{"compound": "Mg2ZnS2Se", "space_group": "Cm", "method": "LDA", "mean distance d_avg of the 4 nearest atoms from the Mg site [Å]": 2.461}
{"compound": "Sr2Pd2Mg", "space_group": "C2/c, No. 15", "method": "r2SCAN", "mean distance d_avg of the 4 nearest atoms from the Mg site [Å]": 2.711}